Q: What does r2SCAN meta-GGA give for H at an interstitial site in amorphous In-Hf oxide (In:Hf = 5:1 at. ratio) (155-atom model no. 1) (remark: a learned potential made the glass; not checked against measurements)?
A: The all-O-site mean energy relative to the global minimum found, q = +1 is 1.00 eV and the standard deviation of the energy over all O sites, charge +1 is 0.33 eV.

Task: estimate the r2SCAN meta-GGA result for a-SnO₂:H_i (156-atom model no. 3) (remark: a learned potential made the glass; not checked against measurements).
Answer: all-O-site mean energy relative to the global minimum found, q = +1 0.97 eV and standard deviation of the energy over all O sites, charge +1 0.44 eV